DFT results

## Si(100)(2×1)-H, one H atop each dimer atom, etch step H2O2(g) → H2O (near the surface, with no covalent bond to it) + O (on the site's own Si and its neighbour Si), with the surface's Si-Si parted (the first reaction of H2O2 near the Si-H end group's bond of (*Si)2(*SiH)SiH), surface unit cell of 1.18 nm²
r2SCAN+rVV10 results
remark: this method missed its lab check on barriers; another bond may react more easily
intrinsic activation energy (relative to the adsorbed reactant): 0.83 eV
energy of the transition state relative to the isolated reactants: 0.53 eV
activation energy of the reverse reaction: 5.93 eV
overall barrier (largest rise from any state to a later one): 0.83 eV

## amorphous SiO2 with 4.1 OH per nm², reaction C4H12NOSi* + H* → C4H13NOSi at a full inhibitor layer of bis(dimethylamino)dimethylsilane (bound by SiMe2(NMe2)2 + H* → SiC4H12N* + C2H7N; 2.1 per nm²), 1.45 nm² cell
ωB97M-V//r2SCAN+rVV10 results
remark: r2SCAN+rVV10 missed its lab check on layers' densities and losses; a lower path may exist; one patch of a glass that a learned potential made; the products lie above the transition state; the slab has a lower form
barrier height: 1.74 eV

## β-Si3N4(0001) with mixed NH2 (6.0 per nm²) and NH (6.0 per nm²) termination, reaction N-H* + SiMe3(NMe2) → N-SiMe3* + HNMe2 (first ligand exchange), surface cell area 1.50 nm²
ωB97M-V//r2SCAN+rVV10 with a CCSD(T) cluster correction results
remark: r2SCAN+rVV10 missed its lab check on barriers
activation barrier from the adsorbed state: 1.63 eV
apparent activation energy (TS relative to the separated reactants): 1.09 eV
reverse barrier from the adsorbed products: 1.85 eV
overall kinetic barrier for reaction and desorption (largest cumulative climb between any state and a later one): 1.63 eV

## bare monoclinic HfO2(-111), reaction Hf(NEtMe)4 → Hf(NEtMe)3* + NEtMe* (dissociative adsorption), 1.31 nm² cell
rev-vdW-DF2//r2SCAN+rVV10 results
remark: r2SCAN+rVV10 missed its lab check on barriers; a higher saddle may lie on the way; a lower path may exist; a more strongly bound state lies off this path; crowded by its periodic images; the saddle covers only a later part of the step
activation barrier from the adsorbed state: 0.66 eV
overall energy barrier (largest rise from any state to a later one): 0.66 eV